First-principles data

formula; space group; case; method; remark; result
MgO; -; (001) in-plane biaxial strain of -0.8%; r2SCAN; -; hole effective mass (harmonic mean over directions) 0.882 m_e
thortveitite-type In2Si2O7; -; (001) in-plane biaxial strain of +2%; PBE; doubtful; hole effective mass (harmonic mean over directions) 4.059 m_e
Li2HfMoO6; C2, No. 5; -; PBE; doubtful; hole effective mass (harmonic mean over directions) 2.153 m_e
orthorhombic MgSiN2; Pna21; +1.2% shear strain between [001] and [010]; WC; -; hole effective mass (harmonic mean over directions) 1.380 m_e
monoclinic Li2CO3; -; -; GLLB-SC; doubtful; hole effective mass (harmonic mean over directions) 6.534 m_e
PbMgS2; P3m1, No. 156; -; rev-vdW-DF2; -; hole effective mass (harmonic mean over directions) 0.657 m_e
cubic K2PtBr6; Fm-3m, No. 225; shear strain of +3.6% between the [110] and [001] directions; r2SCAN; -; "hole effective mass (harmonic mean over directions) 1.111 m_e; strain energy per atom 1.243 meV atom⁻¹; τ 0.358 GPa"
Ba4AlGa3Si4H4; P3m1, No. 156; -; PBE; -; hole effective mass (harmonic mean over directions) 0.491 m_e
GeC3O8; C2, No. 5; (001) in-plane biaxial strain of +1.5%; PBEsol; -; "hole effective mass (harmonic mean over directions) 2.029 m_e; strain energy per atom 1.586 meV atom⁻¹; ⟨σ∥⟩ (tension positive) 2.420 GPa"
NaLaTi2O6; P4/mmm, No. 123; -; PBE; doubtful; hole effective mass (harmonic mean over directions) 1.436 m_e
BaSrTi2O6; Fm-3m, No. 225; under biaxial strain of -3% in the (111) plane, other dimensions fixed; PBEsol; -; "hole effective mass (harmonic mean over directions) 1.043 m_e; strain energy per atom 34.06 meV atom⁻¹; ⟨σ∥⟩ (tension positive) -15.49 GPa"
AgTaO3; Pm-3m, No. 221; -; PBEsol; -; hole effective mass (harmonic mean over directions) 1.624 m_e
W3MoS6Se2; Imm2; -1% biaxial strain in the (010) plane; LDA; -; "hole effective mass (harmonic mean over directions) 0.744 m_e; strain energy per atom 3.294 meV atom⁻¹; ⟨σ∥⟩ (tension positive) -3.047 GPa"
Al2InN3; P-3m1, No. 164; under biaxial strain of +2% in the (0001) plane, other dimensions fixed; PBEsol+D3; -; hole effective mass (harmonic mean over directions) 0.796 m_e
ordered Mg0.25Zn0.75O; P3m1, No. 156; (11-20) in-plane biaxial strain of -3.6%; AM05; -; hole effective mass (harmonic mean over directions) 0.863 m_e
Rb2Na2PBr; P4mm, No. 99; -; MS2; doubtful; hole effective mass (harmonic mean over directions) 0.547 m_e
Ge2In2O5; P-3m1, No. 164; -; LDA; doubtful: the gap is so narrow that the bands may be inverted; hole effective mass (harmonic mean over directions) 1.118 m_e
ordered In0.25Al0.75N; Pm, No. 6; -; GLLB-SC; -; hole effective mass (harmonic mean over directions) 0.781 m_e
GaAl5As6; Pmm2, No. 25; under biaxial strain of +3% in the (001) plane, other dimensions fixed; PBE+D4; -; hole effective mass (harmonic mean over directions) 0.154 m_e
Cs2LiInCl6; R-3m; +0.8% biaxial strain in the (0001) plane; r2SCAN; -; "hole effective mass (harmonic mean over directions) 1.766 m_e; strain energy per atom 0.346 meV atom⁻¹; ⟨σ∥⟩ (tension positive) 0.315 GPa"
Mg4Zn3O7; R-3m; +3% uniaxial strain along [1-100]; r2SCAN; -; "hole effective mass (harmonic mean over directions) 1.252 m_e; strain energy per atom 6.748 meV atom⁻¹; stress along the uniaxial loading direction (positive for tension) 7.565 GPa"
WSeTe; P-6m2, No. 187; -; PBE+D3(BJ); -; hole effective mass (harmonic mean over directions) 0.580 m_e
W3MoS2Se6; Pm, No. 6; +1.5% strain applied along the [010] axis; GFN1-xTB (tight binding); -; "hole effective mass (harmonic mean over directions) 0.734 m_e; strain energy per atom 2.084 meV atom⁻¹; stress along the uniaxial loading direction (positive for tension) 2.373 GPa"
K4ZnP2; C2221; -; LDA; doubtful; hole effective mass (harmonic mean over directions) 1.240 m_e